DFT results

1. monoclinic Ir1 P4 Rh1 (Pc, No. 7): LC-ωPBE (remark: doubtful: it includes the strain energy of another functional's geometry) energy relative to the composition-weighted average of RhP2 and IrP2 in their P21/c forms -0.303 meV per atom